Calculated properties

Within r2SCAN, an H atom (neighbours In at 1.69 Å (which has 4 O); nearest O at 2.07 and 2.71 Å) at an O vacancy holding one H (charge -1; as H on metal; the missing O was bonded to 2 In and 2 Ga; nearest metals Ga at 1.6 Å, Ga at 1.7 Å, In at 2.5 Å, In at 2.9 Å and In at 3.5 Å) in amorphous In-Ga-Zn oxide (In:Ga:Zn = 3:2:1) (remark: such values missed their lab check, which had only other elements; a learned potential made the glass; metals trap two of the electrons, and in HSE06 such forms are almost never as stable as charge +1; includes a lasting rearrangement of the glass) is found to have a ²H quadrupole coupling constant C_Q of 0.068 MHz and an asymmetry parameter η of the electric field gradient tensor of 0.06.

The band of the Mo-Cl stretch of Cl bonded to Mo (one mode per cell) at the reacting site after the step Si-H* + MoOCl4 → Si-MoOCl3* + HCl on Si(100)-(2×1), with one H on each dimer atom (1.2 nm² cell) was studied in r2SCAN+rVV10 (remark: the product may have lower forms), where its d_avg of the bonds involved in the stretching mode equals 2.287 Å and its Cartesian interatomic force constant along the bond equals 12.7 eV/Å².

Within HSE06 on r2SCAN geometries, a Zn atom (bonded to 4 O; 3.41 Å from the defect) at an O vacancy with one H 4.0 Å away (charge +1; as H on metal; the missing O was bonded to 1 In and 2 Zn; the metals nearest to the vacant site are Zn at 1.8 Å, In at 2.2 Å, Zn at 2.3 Å, In at 2.8 Å and Ga at 3.1 Å) in amorphous InGaZnO4 quenched at 270 K/ps (remark: such values missed their lab check; a learned potential made the glass; includes a lasting rearrangement of the glass) is found to have a ⁶⁷Zn NQCC (C_Q) of -24.6 MHz.

Within r2SCAN, the recoil ejection of MoCl2 from the surface of monolayer of MoS2 with S replaced by Cl at 2.9 per nm² (whole-group outward normal kick of MoCl2 (shared ligands counted), surface bonds 4 Mo-S + 4 Cl-Mo, Mo depth 1.90 Å below the highest atom, 1.40 nm² cell at 0 K) is found to have an average QTAIM charge of the S atoms directly bonded to it before the impulse of -0.57 e.

Within optB86b-vdW on r2SCAN geometries, Cd in solid solution in dititanium nitride (Ti2N) in P42/mnm, No. 136 (element-rich limits at μ_i = μ_i(pure element) or where a vacancy formation energy reaches zero, other compounds neglected) (remark: the same calculation in r2SCAN missed its lab check; this route is in doubt) is found to have a Q (V_Ti mechanism, equilibrium, Ti-rich, from the most stable site) of 5.19 eV and a N-rich equilibrium activation enthalpy of diffusion via V_Ti, with its most stable site as the zero of energy of 3.02 eV.

The reaction Ti-O + HCl → Ti-Cl + H-O of one molecule with one Ti-O bond in vitreous SrTiO3 (for cleavage of one typical 1.8 Å bond between the Ti under attack (bound to 4 O) and the departing O (bound to 1 Ti and 3 Sr, at 109°, 114° and 124° to that bond)) was studied in PBE0-D3(BJ) on r2SCAN+rVV10 geometries (remark: a learned potential made the glass; the molecule falls apart with no barrier; the attacked bond doesn't fully break), where its computed supercell band gap at Γ in the product state equals 5.49 eV.

Within HSE06, the F_O-Al_La complex in hexagonal lanthana (charge 0, spin 1/2, on the O site with 6 La at a mean 2.73 Å, about C1 symmetry, nucleus: La with 7 O at 2.33 to 2.74 Å, 6.68 Å from the atom with the most spin) (remark: the cell is far too small for this state; the isotropic part lacks core polarization) is found to have a ¹³⁹La A-tensor principal component (smallest in magnitude) of 20.0 MHz, an intermediate-magnitude principal value of the HFC tensor A(¹³⁹La) of 20.9 MHz and a principal ¹³⁹La hyperfine coupling of largest magnitude of 21.2 MHz.

Within rev-vdW-DF2, CH3CH(CH3)OH on Ir(111) precovered with C5HF6O2 (hfac) at 1.9 per nm² (1.61 nm² cell, hfac: hexafluoroacetylacetonate) (remark: this method missed its lab check on clean surfaces; the clean surface's cell may differ in width) is found to have a change in adsorbate binding energy from the clean surface (positive = weakened, negative = strengthened) of -0.14 eV.

CH3* on Co/Si-terminated CoSi(100) precovered with 3.4 CO/nm² (simulation cell of 1.17 nm² in the surface plane) was studied in rev-vdW-DF2, where its q_Bader(ads) equals -0.62 e, its adsorption-induced work function change equals -0.15 eV and its highest-frequency harmonic mode of the adsorbate equals 3041 cm^-1.

the N adatom on the mixed Al/Ir-terminated IrAl(110) surface (nitrogen overlayer of 5.9 atoms/nm² (3 per cell), most loosely bound atom at its most stable binding site, others left adsorbed) was studied in rev-vdW-DF2 (remark: the layer reconstructs the surface, and other reconstructions may be lower; metastable, as a structure with two adatoms bonded lies lower), where its maximum host-atom displacement induced by all N atoms in the cell equals 1.46 Å and its N-induced host strain energy (supercell total for all N atoms) equals 2.57 eV.

The reaction Ge-Se + H2S → Ge-SH + H-Se of one molecule with one Ge-Se bond in vitreous GeSe2 (for cleavage of one 2.4 Å bond selected for a low transition-state energy, where the attacked Ge has 4 Se neighbors and the departing Se has 2 Ge neighbors, with an Ge–Se–Ge angle of 81°) was studied in transition-state theory on r2SCAN+rVV10 (remark: not checked against measurements; a learned potential made the glass; may be several orders of magnitude too high; no tunnelling or back reaction), where its log10(k/s⁻¹) at 25 °C, with the molecule already next to the bond equals -5.0 and its common logarithm of the rate per bond in s⁻¹ at sorption equilibrium with 1 bar of gas at 25 °C equals -5.6.

Si segregated to the coincidence interface between Cu(001) and TiN(001) (A = 0.83 nm² per solute, coincidence lattice of 13:9 surface meshes, azimuthal rotation 33.7°, TiN strained by 1.5% and 1.5%) was studied in r2SCAN (remark: this method missed its lab check; an idealized interface, with no sites tried inside the TiN), where its Rice-Wang change in work of separation per solute atom, solute on the Cu fracture surface (negative if embrittling) equals -0.08 eV and its Δ(2γ_int), solute on the Cu fracture surface equals -0.02 J m-2.

The S_O-B_Si complex in alpha-quartz silica (charge +2, spin 1/2, about C1 symmetry, nucleus: O with 1 S at 1.58 Å and 1 Si at 1.74 Å, 1.58 Å from the atom with the most spin) was studied in DD-PBE0 on HSE06 geometries, where its a_iso(¹⁷O) equals -30.0 MHz, its anisotropic part b of the ¹⁷O hyperfine interaction (A∥ = a_iso + 2b) equals -32.1 MHz, its ¹⁷O quadrupole coupling constant equals -9.99 MHz and its local spin population from Voronoi analysis equals 0.172 electrons.

HfO2 (polar orthorhombic, No. 29) doped with Sr and Ta on 3.12% and 6.25% of the cation sites respectively (zero external stress, single Hf29Ta2SrO64 SQS cell, concerted ferroelectric switching by O migration across the cation layers via Pbcm) was studied in r2SCAN (remark: not checked against measurements), where its energy barrier to polarisation reversal, ΔE_b equals 170.4 meV per formula unit, its energy of the switched state referenced to the as-built state, dopants staying on the same sites equals -0.5 meV per formula unit and its P_sp (half the switching charge along c) equals 69.2 μC cm⁻².

C on O's site near the interface of amorphous SiO2 on amorphous InGaZnO4 (model 2) (at a depth of 3.4 Å in amorphous InGaZnO4 from interface 2) was studied in HISS (remark: one site in one model; one charge is only metastable; the glass itself may hold the carrier; includes a wider rearrangement of the stack; the same calculation in HSE06 missed its lab check), where its (+2/+1) charge transition level above the VBM of amorphous InGaZnO4 equals 3.76 eV.

An In atom (with a share of the trapped electrons; neighbours O at 2.06, 2.15 and 2.15 Å; nearest metal Ga at 2.57 Å; 1.32 Å from the defect) at an O vacancy (charge 0; the missing O was bonded to 1 In and 2 Ga; nearest metals In at 1.3 Å, Ga at 1.6 Å, In at 3.5 Å, Ga at 3.5 Å and Ga at 3.5 Å) in amorphous ternary oxide containing indium and gallium in a mole ratio of 1 to 1 was studied in r2SCAN (remark: such values missed their lab check, which had only other elements; a learned potential made the glass; includes a lasting rearrangement of the glass), where its C_Q(¹¹⁵In) equals -314 MHz and its asymmetry parameter η of the electric field gradient tensor equals 0.80.

A free-standing 0.87 nm diameter [111] nanowire of OsSi in Pm-3m (24 atoms per repeat, as Os12Si12, in a competing spin state with moments of up to 0.1 μB that sum to 0.96 μB) was studied in r2SCAN, where its energy per 24-atom cell relative to the nonmagnetic state equals -0.007 eV.

the gas-phase reaction NiCl2(NHMe2) → NiCl2 + HNMe2 was studied in CCSD(T)//PBE0-D3(BJ) (remark: the program warned about an electronic state), where its BDE at 298 K equals 149.8 kJ/mol.

Within LDA, a perovskite (SrZrO3)_8 cell with Sc occupying 1 and Ta occupying 1 of the Zr positions (lowest-energy config. found, stress = 0, SG P-1, pseudocubic a ≤ b ≤ c) (remark: the same calculation in r2SCAN+rVV10 missed its lab check) is found to have an a-axis soft-mode frequency of 126 cm^-1, a soft-mode frequency ω_s in the b direction of 156 cm^-1, a c-axis soft-mode frequency of 161 cm^-1, an a-axis soft-mode contribution normalized to the a-axis ionic dielectric constant of 0.13, a proportion of the ionic dielectric response along b arising from the soft phonon of 0.15 and a fractional soft-mode contribution to ε_ion along c of 0.20.

The O adatom on the (110) surface of ruthenium aluminide (RuAl) in Pm-3m, No. 221 (unreconstructed, with the step along [1-11], on the vicinal (5 4 -1) surface with terraces 10.9 Å wide, one O per 10.3 Å of step, with O at the step, bonded to 1 Al of the step's edge, 1 Ru of the step's edge and 1 Ru of the step's foot) was studied in PBEsol, where its vertical distance above the unrelaxed step edge equals 0.18 Å, its in-plane offset Δx from the unrelaxed step edge in the step-down direction equals 1.13 Å and its minimum O-Al distance equals 1.79 Å.

Mo5Si3 in I4/mcm (W5Si3-type structure, in shear on (110) along [001], other stresses relaxed) was studied in RPBE (remark: not checked against measurements), where its engineering shear strain at peak shear stress equals 26.2 %.

Within rev-vdW-DF2//r2SCAN+rVV10, Si2Cl6 adsorbed on fluorinated β-Ga2O3(010) with 2.9 terminal and 8.7 bridging F per nm² (associative (non-dissociative) adsorption at 0.73 nm⁻²) (remark: not checked against measurements; the surface is metastable, as it has a lower form) is found to have an adsorbate binding energy E_b (more negative = stronger binding) of -0.75 eV.

the dissociation of adsorbed (CH3)2NNH2 into adsorbed CH3N(CH2)NH2 and H on NH-precovered Ru(0001) (9.8 NH per nm²) (simulation cell of 1.02 nm² in the surface plane) was studied in rev-vdW-DF2 (remark: this method missed its lab check on clean surfaces' barriers; the layer rearranges into a higher form than its reference, and a lower one may exist), where its activation energy from the adsorbed reactant equals 1.03 eV and its E_TS − E(gas-phase reactant) equals 0.38 eV.

Within DD-PBE0, interstitial F in amorphous Ga-Zn oxide (Ga:Zn = 2:1) (at a site where it rests at charge -1 as a fluoride ion, with F bonded to Ga at 2.05 Å, Zn at 2.05 Å, Fermi level at the conduction band minimum, against ½F2) (remark: a learned potential made the glass; not checked against measurements; one site in one model; includes a lasting rearrangement of the glass) is found to have a formation energy in charge state -1 of -4.69 eV.